Computed values

C_Si defect near the polar-face SiO₂/4H-SiC interface, distance from interface 1 5.8 Å, within 4H-SiC, (0001) Si-face in contact with SiO₂; hybrid DFT (HSE06) (remark: one site in one model; shallow levels aren't counted); stable charge across the gap of 4H-SiC: 0.00 e